## cubic Li1 Pd2 Sn1 [Fm-3m, cubic], Fe atom occupying a Pd lattice site, substituted fraction x = 1/16
PBEsol results
electronic DOS in a window of about ±0.4 eV centered on the Fermi energy: 0.441 states/eV per atom
near-EF spin polarization: -7.25 %
net spin magnetic moment per cell: 1.889 Bohr magnetons
maximum atom-resolved spin moment: 2.200 Bohr magnetons